{"compound": "V_O defect in the interface region of a-HfO2 on a-InGaZn4O7", "system": "6.7 Å into the amorphous InGaZn4O7 from interface 1, total charge +1, reaction: H in the O vacancy → the vacancy + H on a nearby anion", "method": "DFT-r2SCAN", "remark": "one path at one site in one model; not checked against measurements", "forward reaction barrier [eV]": 1.00}
{"compound": "TiI* ⟶ Ti* + I* dissociation on the Si-terminated (111) facet of TiSi2 (C54 phase)", "method": "harmonic transition-state theory on rev-vdW-DF2", "remark": "this method missed its lab check on barriers", "200 °C forward rate constant, log10(k/s⁻¹)": 3.1, "300 °C forward rate constant, log10(k/s⁻¹)": 4.7, "400 °C forward rate constant, log10(k/s⁻¹)": 5.8, "log10 of the backward rate constant in site⁻¹ s⁻¹ at 300 °C and unit coverages": 12.1}
{"compound": "the gas-phase reaction Cd(OiPr)2 → Cd(OH)(OiPr) + propene", "method": "CCSD(T)//PBE0-D3(BJ)", "remark": "not checked against measurements", "ΔH‡ (298 K), one step [kJ/mol]": 249.8}
{"compound": "Ti at the (11-23)[1-100] symmetric tilt grain boundary in hcp Ru", "system": "1.21 solute atoms per nm²", "method": "DFT-PBEsol", "remark": "the same calculation in r2SCAN missed its lab check", "impurity segregation energy at its preferred segregation site, relative to its preferred site in bulk ruthenium (negative if bound) [eV]": -0.86}
{"compound": "crystalline SiO2 in the α-cristobalite form, (101) face, with 4.9 F atoms/nm²", "system": "reaction Si* + F* + C2H6(g) → Si(C2H5)* + HF(g) at a top Si atom (originally bonded to 3 O and 1 F), A = 1.63 nm² per surface cell", "method": "ωB97M-V//r²SCAN+rVV10", "remark": "not checked against measurements", "ΔE_rxn for the ligand-uptake step [eV]": 1.33}
{"compound": "clean m-HfO2(-111)", "system": "Si atom (bonded to N and 3 C) of intact adsorbed SiMe3(NMe2), surface concentration Γ = 0.76 nm⁻²", "method": "HSE06 ΔSCF on r²SCAN+rVV10 geometries", "remark": "its lab check passed, but had no case like this", "Si 2p3/2 core-level binding energy (CLBE, from the surface's pre-adsorption vacuum level, aligned to one measured peak) [eV]": 106.27}
{"compound": "gaseous Mo(C4H6)(CO)2", "system": "name: (butadiene)dicarbonylmolybdenum", "method": "B2GP-PLYP-D3(BJ)//ωB97X-D3(BJ)", "remark": "not checked against measurements", "vertical ionization energy [eV]": 7.48, "vertical electron affinity [eV]": 1.15, "EA_ad [eV]": 1.41, "E(neutral) − E(anion) at the anion's equilibrium geometry [eV]": 1.78}
{"compound": "monoclinic ZrO2", "space_group": "P2_1/c, monoclinic", "system": "As-on-Zr substitution, charge 0, spin 1/2, about C1 symmetry, nucleus: O with 3 Zr at 2.09 to 2.21 Å, 2.51 Å from the atom with the most spin", "method": "r²SCAN on HSE06 geometries", "remark": "this charge is never the stable one; in a test radical the isotropic part was over 25% off the all-electron value", "a_iso(¹⁷O) [MHz]": -21.5, "anisotropic ¹⁷O hyperfine coupling constant b (A∥ = a + 2b) [MHz]": -6.67}
{"compound": "a-InGaZnO4 with OH coverage of 6.9 nm⁻²", "system": "surface Zn atom (bonded to 4 O, and to O of the adsorbate; 2.5 Å below the adsorbate-free surface's top heavy atom) beside reacted CO (turned into CHO2 (with OH from the slab, on In and Zn)), surface concentration Γ = 0.86 nm⁻²", "method": "r²SCAN ΔSCF on r²SCAN+rVV10 geometries", "remark": "its lab check passed, but had no case like this; one small patch, and a learned potential made the glass; the surface is metastable, as it has a lower form; other products may be lower", "binding energy offset of the zinc 2p3/2 photoemission peak from the substrate's own peak [eV]": 0.08, "Zn 2p3/2 BE shift from the substrate line (initial-state part only) [eV]": -0.25, "core-hole screening contribution to the Zn 2p3/2 BE shift relative to the substrate signal [eV]": 0.33}
{"compound": "aqueous etch step in which water, assisted by NH3, cleaves the Si-Si bond of the Si cluster model SiH(SiH3)2-SiH3", "system": "1 M etchant, 3 more waters treated explicitly, associative channel", "method": "LC-ωPBE-D3(BJ)/SMD//B3LYP-D4", "remark": "this method missed its lab check", "free energy of the pre-reaction complex with respect to the isolated reactants at 25 °C [kJ/mol]": 28.5, "ΔG_TS1 relative to the sum of the isolated reactants (Si–O bond making, T = 25 °C) [kJ/mol]": 85.0, "Gibbs free energy at 25 °C of adduct intermediate Int1 referenced to the infinitely separated reactants [kJ/mol]": 77.5, "Gibbs free energy of TS2 (Si–Si bond cleavage) relative to the separated reactants at 25 °C [kJ/mol]": 113.3, "ΔG(IM2) relative to isolated reactants (bond cleaved, new group on central atom, T = 25 °C) [kJ/mol]": 96.3, "free energy of the H-transfer transition state TS3 relative to the isolated reactants at 25 °C [kJ/mol]": 98.6}
{"compound": "gas-phase ion-pair formation e⁻ + TaCl4(OEt) → TaCl3(OEt)⁺ + Cl⁻ + e⁻", "method": "r²SCAN-D4//ωB97X-D3(BJ)", "remark": "not checked against measurements", "E_th (thermochemical, 0 K) [eV]": 6.67}
{"compound": "an adlayer of atomic H on Ir(211)", "system": "1.09 nm² cell", "method": "rev-vdW-DF2", "E_f per adsorbate at 16.4 nm⁻² (average, referenced to H2(g)) [eV]": -0.51, "E_f per adsorbate at 20.1 nm⁻² (average, referenced to H2(g)) [eV]": -0.48, "E_f per adsorbate at 21.9 nm⁻² (average, referenced to H2(g)) [eV]": -0.47, "E_f per adsorbate at 23.8 nm⁻² (average, referenced to H2(g)) [eV]": -0.44}
{"compound": "uncoated TiN(100) substrate", "system": "ordered monolayer of the amine C6H7N (R-NH2 → RNH2*, R = phenyl), 3.2 molecules/nm², 2 per cell", "method": "rev-vdW-DF2", "remark": "this kind of calculation missed its lab check", "ML thickness (top atom of uncoated substrate to top atom of film, leaving out H) [Å]": 4.7}
{"compound": "amorphous Al2O3 with 7.2×10¹⁴ OH/cm²", "system": "reaction InMe3 → InC2H6* + CH3* (InMe3 = trimethylindium), slab cell with a surface area of 1.11 nm²", "method": "optB88-vdW//r²SCAN+rVV10", "remark": "r2SCAN+rVV10 missed its lab check on barriers; includes a surface proton's move; one patch of a glass that a learned potential made; the slab has a lower form", "transition-state energy relative to the adsorbed state [eV]": 0.36}
{"compound": "bare (110) face of tungsten", "system": "reaction HfCp(NMe2)3 → Hf(C5H5)(NMe2)2* + NMe2* (HfCp(NMe2)3 = (cyclopentadienyl)tris(dimethylamido)hafnium) at a full inhibitor layer of trimethoxy(phenyl)silane (bound by SiPh(OMe)3 → SiC9H13O3* + ½ H2; 1.3 per nm²), lateral cell area 1.48 nm², under 10 Pa of gas", "method": "transition-state theory on r²SCAN+rVV10", "remark": "not checked against measurements; from a constrained structure, not a true saddle; the final products' energy is unknown; with estimated vibrations", "log10 of the site-normalised net rate (s⁻¹) at 150 °C, parallel reactions not considered": -35.4, "log10 of the site-normalised net rate (s⁻¹) at 250 °C, parallel reactions not considered": -30.0, "log10 of the site-normalised net rate (s⁻¹) at 350 °C, parallel reactions not considered": -26.3}
{"compound": "gas-phase electron–CH2FCN collision process yielding the CH2CN⁺ fragment ion, a neutral F atom and 2 free electrons", "system": "parent molecule: fluoroacetonitrile", "method": "ωB97M-V//ωB97X-D3(BJ)", "E_th (thermochemical, 0 K) [eV]": 14.42}
{"compound": "reaction SiH2Cl2* → SiHCl2* + H* on Si-terminated ZrSi2(021) (axes c < a < b)", "method": "RPBE//rev-vdW-DF2", "remark": "not checked against measurements", "reaction energy with each species adsorbed separately [eV]": -1.04}
{"compound": "anatase (TiO2)", "system": "Au-on-Ti substitution", "method": "DFT-r2SCAN", "Bader charge on Au for defect charge state q = +1 [e]": 1.81, "Bader charge on Au for defect charge state q = 0 [e]": 1.62, "Bader charge on Au for defect charge state q = -1 [e]": 1.30, "Bader charge on Au for defect charge state q = -3 [e]": 0.50}
{"compound": "gas-phase dissociative electron attachment e⁻ + Ge(NHMe)(NEtMe) → Ge(NEtMe)⁻ + NHMe", "method": "r²SCAN-D4//ωB97X-D3(BJ)", "remark": "not checked against measurements; a ground state's spin is unsure", "E_th (thermochemical, 0 K) [eV]": 2.62}
{"compound": "Cl⁻ + BCl(OSiH3)⁺ ion-pair channel of gas-phase BCl2(OSiH3) under electron impact", "method": "r²SCAN-D4//ωB97X-D3(BJ)", "remark": "not checked against measurements", "E_th (thermochemical, 0 K) [eV]": 8.00}
{"compound": "the reaction cyclo[C(CH2CH3)CH2CH2CHCH]* → EtCpH* + H* on Si-terminated NiSi2(111)", "system": "EtCpH: 1-ethylcyclopentadiene", "method": "harmonic transition-state theory on RPBE//rev-vdW-DF2", "remark": "the barrier may be too low, as DFT didn't follow the whole path", "200 °C forward rate constant, log10(k/s⁻¹)": -0.3, "300 °C forward rate constant, log10(k/s⁻¹)": 1.9, "400 °C forward rate constant, log10(k/s⁻¹)": 3.6, "log10 of the backward rate constant in site⁻¹ s⁻¹ at 300 °C and unit coverages": 5.7}
{"compound": "polar orthorhombic (Pca21) HfO2 with Sn on 25% of the cation sites", "system": "stress-free, one quasi-random Hf24Sn8O64 cell, single domain, axis 1 the long one and 3 along the polarization as counted from fluorite", "method": "r²SCAN+rVV10", "clamped-ion piezoelectric coefficient e33 [C m⁻²]": 0.53, "internal-relaxation part of the piezoelectric stress coefficient e33 [C m⁻²]": -3.36, "clamped-ion component C33 of the elastic tensor [GPa]": 447}
{"compound": "wurtzite-type Al0.75Sc0.25N with lutetium substituted on 12.5% of the cation sites", "system": "fully relaxed, single Al30Sc12Lu6N48 SQS", "method": "DFT-HSE06", "basal-plane static dielectric constant at fixed strain": 9.41, "static dielectric constant along c at fixed strain": 13.67}
{"compound": "Co(CH2CHCH2)(CO)* → Co(CH2CHCH2)* + CO* on Al/Co-terminated CoAl(110)", "method": "harmonic transition-state theory on optB88-vdW//rev-vdW-DF2", "remark": "the same calculation in rev-vdW-DF2 missed its lab check on barriers; the program warned about an electronic state", "200 °C forward rate constant, log10(k/s⁻¹)": 10.5, "300 °C forward rate constant, log10(k/s⁻¹)": 11.0, "400 °C forward rate constant, log10(k/s⁻¹)": 11.4, "log10 of the backward rate constant in site⁻¹ s⁻¹ at 300 °C and unit coverages": 5.3}